- Ba₄GeBr₃ (P2/c): r2SCAN+rVV10 PDOS(EF) of barium 5d orbitals per eV per atom of Ba 0.59, PDOS(EF) of germanium 4s orbitals per eV per atom of Ge 0.005, PDOS(EF) of germanium 4p orbitals per eV per atom of Ge 0.13, PDOS(EF) of bromine 4p orbitals per eV per atom of Br 0.026
- Ga₂PdY₈ (C2/m): DFT (r2SCAN) PDOS(EF) of yttrium 4d orbitals per eV per atom of Y 0.82, PDOS(EF) of palladium 4d orbitals per eV per atom of Pd 0.20, PDOS(EF) of gallium 4s orbitals per eV per atom of Ga 0.014, PDOS(EF) of gallium 4p orbitals per eV per atom of Ga 0.23
- GaIrLa₂ (P2₁/m): DFT (r2SCAN) PDOS(EF) of lanthanum 5d orbitals per eV per atom of La 0.71, PDOS(EF) of lanthanum 4f orbitals per eV per atom of La 0.10, PDOS(EF) of iridium 5d orbitals per eV per atom of Ir 0.31, PDOS(EF) of gallium 4s orbitals per eV per atom of Ga 0.062, PDOS(EF) of gallium 4p orbitals per eV per atom of Ga 0.79
- Pt₁₂Mg₃Sb (P4/mmm): DFT (r2SCAN) PDOS(EF) of platinum 5d orbitals per eV per atom of Pt 0.80, PDOS(EF) of antimony 5s orbitals per eV per atom of Sb 0.026, PDOS(EF) of antimony 5p orbitals per eV per atom of Sb 0.15